Calculated properties

intermetallic Mg₂MnPd₃ (P3̄m1, no. 164), (101̄0) facet, 11.4 Å thick film
functional: DFT (PBEsol)
remark: not the ground state
net spin moment: 0.75 Bohr magnetons per atom